DFT results

W-site K in amorphous WSi2, mean over sites by r²SCAN (remark: not checked against measurements; a learned potential made the glass; some hops differ from the host atom's; only 2 sites gave a value; sites were chosen for an easy hop of the host's atom) => binding energy to a neighbouring W vacancy (positive if they attract) 2.56 eV
W-site Bi in amorphous WSi2, mean over sites by RPBE on r2SCAN geometries (remark: not checked against measurements; a learned potential made the glass; some hops don't start from their lowest state; some hops differ from the host atom's; sites were chosen for an easy hop of the host's atom) => binding energy to a neighbouring W vacancy (positive if they attract) 1.05 eV
W-site Zn in amorphous W2C, mean over sites by r²SCAN (remark: not checked against measurements; a learned potential made the glass; only 1 site gave a value; sites were chosen for an easy hop of the host's atom) => binding energy to a neighbouring W vacancy (positive if they attract) -1.17 eV, barrier to hop into a neighbouring W vacancy 0.64 eV, activation energy of the vacancy hop relative to W's own (barrier difference less binding) 0.79 eV
Hf on W's site in amorphous W36Si14N50, mean over sites by r²SCAN (remark: not checked against measurements; a learned potential made the glass; only 2 sites gave a value; sites were chosen for an easy hop of the host's atom) => binding energy to a neighbouring W vacancy (positive if they attract) 0.50 eV, activation energy of the vacancy hop relative to W's own (barrier difference less binding) -0.93 eV
W-site Al in amorphous W64B20N16, mean over sites by RPBE on r2SCAN geometries (remark: not checked against measurements; a learned potential made the glass; only 2 sites gave a value; sites were chosen for an easy hop of the host's atom) => binding energy to a neighbouring W vacancy (positive if they attract) 0.16 eV